First-principles data

amorphous InGaZnO4, In atom (with a share of the trapped electrons; neighbours O at 2.16, 2.21, 2.32 and 2.33 Å; nearest metal Zn at 2.73 Å; 1.9 Å from the defect) at an O vacancy (charge 0; the missing O was bonded to 2 In, 1 Ga and 1 Zn; nearest metals In at 1.9 Å, Zn at 2.0 Å, Ga at 2.0 Å, In at 2.1 Å and Zn at 3.3 Å) by HSE06 ΔSCF on r2SCAN geometries (remark: not checked against measurements; a learned potential made the glass) -> In 3d XPS binding energy shift vs. the mean over In atoms in the defect-free film -0.07 eV